Calculated properties

According to binary-encounter-Bethe (BEB) theory on G0W0 levels//ωB97X-D3(BJ), gaseous ZrCpMe3 (name: (cyclopentadienyl)trimethylzirconium) (remark: not checked against measurements) has a maximum total EI cross section of 27.7 Å² and a peak position of the electron-impact ionization cross section of 69 eV.